Relaxed structures from a DFT study of a free-standing (101) film of 5 cation layers cut from tetragonal (P42/nmc) Hf0.5Zr0.5O2; indexed on a 3.6 × 3.6 × 5.2 Å cell, Hf and Zr in alternate planes, with 3 H2O taken up on each face per 45 Å² cell

They can include metastable forms, forms that only their symmetry keeps from distorting, and reference structures, such as a clean host or a free molecule. Many lattices were held, and may come from another functional. Learned potentials proposed many of the starting structures, and made any amorphous part.

A film (12 H, 10 Hf, 46 O and 10 Zr atoms), relaxed in r2SCAN+rVV10:
78
Lattice="7.1594 0 0 3.5797 6.2971 0 0 0 31.4" pbc="T T F"
H 6.217 4.287 7.013
H 4.797 1.585 7.114
H 1.932 2.416 7.121
H 6.449 2.815 7.398
O 6.907 3.714 7.369
O 2.246 1.572 7.465
O 5.582 1.424 7.653
H 6.927 0.027 7.821
H 7.287 6.264 7.854
O 3.902 6.009 8.552
O 7.21 6.178 8.811
O 8.977 3.623 9.206
Zr 1.779 1.306 9.418
O 5.218 3.525 9.39
Zr 5.238 1.386 9.742
Hf 7.087 4.251 9.74
Hf 3.505 4.455 9.909
O 7.159 2.077 10.05
O 3.442 2.04 10.437
O 5.355 5.812 10.62
O 9.151 5.849 10.645
O 7.244 4.24 11.735
O 3.598 4.289 11.928
O 5.37 1.709 12.106
O 1.7 1.605 12.289
Hf 3.508 2.385 12.745
Zr 8.944 5.624 12.707
Zr 5.315 5.691 12.665
Hf 7.116 2.484 12.865
O 3.579 0.173 13.249
O 7.104 0.189 13.36
O 5.503 3.837 13.653
O 8.899 3.783 13.655
O 3.594 2.313 14.785
O 7.158 2.309 14.885
O 8.927 5.936 15.137
O 5.356 5.968 15.152
Zr 5.38 3.664 15.687
Zr 8.935 3.653 15.704
Hf 7.132 0.439 15.767
Hf 3.568 0.472 15.76
O 3.575 4.476 16.309
O 7.161 4.509 16.296
O 1.805 1.793 16.637
O 5.343 1.776 16.599
O 3.587 0.3 17.798
O 7.092 0.297 17.811
O 5.418 3.943 18.103
O 8.922 3.97 18.159
Zr 5.383 1.641 18.63
Zr 1.817 1.688 18.676
Hf 3.614 4.709 18.746
Hf 7.16 4.786 18.767
O 3.614 2.527 19.098
O 7.152 2.452 19.351
O 5.355 6.072 19.54
O 8.85 6.135 19.685
O 3.583 4.552 20.778
O 7.053 4.575 20.852
O 1.899 2.064 21.024
O 5.332 2.056 21.274
Zr 5.367 5.925 21.548
Hf 7.258 2.697 21.675
Zr 8.93 6.093 21.708
O 7.232 0.573 22.037
Hf 3.576 2.795 21.984
O 3.484 0.506 22.225
O 8.955 4.156 22.673
O 4.954 4.33 22.874
H 5.522 3.944 23.566
H 9.121 4.153 23.625
O 6.906 2.699 23.721
O 5.458 0.481 23.982
H 6.177 1.159 24.033
O 3.384 2.478 24.007
H 4.668 1.031 24.158
H 2.801 1.743 24.221
H 7.537 2.975 24.387

A film (12 H, 10 Hf, 46 O and 10 Zr atoms), relaxed in r2SCAN+rVV10:
78
Lattice="7.1594 0 0 3.5797 6.2971 0 0 0 31.7" pbc="T T F"
H 1.735 0.971 6.988
H 4.728 1.668 7.239
H 7.955 3.109 7.436
H 6.43 2.916 7.529
O 1.948 1.702 7.576
O 7.126 3.614 7.605
O 5.498 1.415 7.76
H 6.848 0.058 7.958
H 7.321 6.156 7.969
O 3.838 6.077 8.693
O 7.154 6.182 8.917
O 9.031 3.605 9.399
O 5.26 3.548 9.482
Zr 1.784 1.326 9.591
Zr 5.277 1.385 9.851
Hf 7.135 4.259 9.855
Hf 3.562 4.482 10.04
O 7.172 2.086 10.265
O 3.494 2.02 10.551
O 5.296 5.842 10.751
O 9.121 5.84 10.755
O 7.205 4.276 11.868
O 3.602 4.293 12.047
O 5.384 1.689 12.253
O 1.734 1.621 12.41
Zr 8.956 5.642 12.827
Zr 5.338 5.69 12.806
Hf 3.543 2.397 12.877
Hf 7.139 2.493 12.965
O 3.592 0.179 13.398
O 7.126 0.189 13.478
O 5.479 3.825 13.771
O 8.896 3.8 13.769
O 3.588 2.322 14.914
O 7.164 2.316 14.989
O 8.942 5.943 15.26
O 5.368 5.966 15.265
Zr 5.386 3.666 15.809
Zr 8.946 3.659 15.819
Hf 3.581 0.474 15.872
Hf 7.149 0.45 15.881
O 3.584 4.482 16.428
O 7.168 4.513 16.414
O 1.801 1.793 16.747
O 5.351 1.782 16.714
O 3.589 0.306 17.915
O 7.104 0.303 17.922
O 5.422 3.948 18.222
O 8.927 3.972 18.269
Zr 5.388 1.648 18.746
Zr 1.824 1.688 18.786
Hf 3.612 4.717 18.87
Hf 7.165 4.788 18.873
O 3.617 2.535 19.203
O 7.162 2.456 19.463
O 5.35 6.075 19.659
O 8.881 6.13 19.784
O 3.576 4.547 20.91
O 7.061 4.584 20.956
O 1.907 2.063 21.142
O 5.34 2.065 21.365
Zr 5.388 5.95 21.666
Hf 7.262 2.699 21.77
Zr 8.953 6.084 21.807
Hf 3.592 2.791 22.116
O 7.238 0.576 22.156
O 3.513 0.521 22.302
O 8.972 4.143 22.789
O 5.011 4.342 22.996
H 5.637 3.979 23.652
H 8.858 4.209 23.743
O 6.923 2.713 23.83
O 5.419 0.441 24.091
H 6.102 1.153 24.123
O 3.469 2.375 24.114
H 4.59 0.953 24.251
H 7.668 2.585 24.424
H 3.696 3.093 24.712
